Calculated properties

r2SCAN+rVV10 predicts that a surface Si atom (bonded to 3 Si, and to Si of the adsorbate; level with the adsorbate-free surface's top heavy atom) beside the adsorbed product of the step Si-H* + SiCl4 → Si-SiCl3* + HCl on Si(100)-(2×1) with two H atoms per dimer, one at each end (at a coverage of 0.85/nm²) (remark: the product may have lower forms) has a minimum bond distance r$_{min}$(Si–Si) of 2.36 Å, a maximum bond distance r$_{max}$(Si–Si) of 2.41 Å and a d(Si–Si) to the adsorbate of 2.32 Å. HSE06 on r2SCAN geometries predicts that an O atom (bonded to 2 In and 1 Ga; 1.59 Å from the defect) at an O vacancy holding two H (charge +2; as one H on metal and a hydroxyl; the missing O was bonded to 4 In; nearest metals In at 2.1 Å, In at 2.2 Å, In at 2.3 Å, In at 2.6 Å and In at 3.6 Å) in In-Ga-O in the amorphous phase (In:Ga at. ratio 2:1) (remark: such values missed their lab check; a learned potential made the glass) has a nuclear quadrupole coupling constant C_Q of ¹⁷O of -3.09 MHz.